formula	space group	system	method	remark	DOS near E$_F$ (about ±0.4 eV) [states/eV per atom]
Hf$_5$CN$_4$	I4/m	-	PW91	-	0.273
hexagonal Hf3ReS8 (hafnium rhenium sulfide)	P-6m2, #187	antimony at the hafnium position (SbHf) (site 1 of 2), 1 of 9 replaced	PBE+D3(BJ)	-	0.307
NbW3Te8	Pm	-	optB88-vdW	-	0.347
RbWO3	Pm-3m	-	DFT-LDA	-	0.198
Ge$_2$SiC	P-4m2	P$_{Si}$ center, 1 in 8	GFN1-xTB (tight binding)	-	0.163
AuIn2Sn2	Fmm2	-	PBE+D3	doubtful	0.458
PdGa$_2$Al$_2$Ge	R3m	Ge$_{Pd}$[0] center, 24-atom cell	DFT (PBEsol)	-	0.322
eta-Zr$_4$Pd$_2$O	-	N$_{O}$ center, 1 in 4	RPBE	-	0.951